formula; symmetry; method; result
Al2MgY2; P4/mbm, #127; r²SCAN; "ε2^inter(3 eV) 8.1; ε2^inter(5 eV) 7.0"
Ca3Rh2As4; C2/m; r²SCAN; "ε2^inter(3 eV) 8.1; ε2^inter(5 eV) 7.2"
Ca2Rh2Tl3; C2/m; r²SCAN; "ε2^inter(3 eV) 12; ε2^inter(5 eV) 5.8"
TaTiP; Pnma, #62; r²SCAN; "ε2^inter(0.5 eV) 66; ε2^inter(0.75 eV) 45; ε2^inter(1 eV) 34; ε2^inter(1.25 eV) 30; ε2^inter(1.5 eV) 29; ε2^inter(2 eV) 25"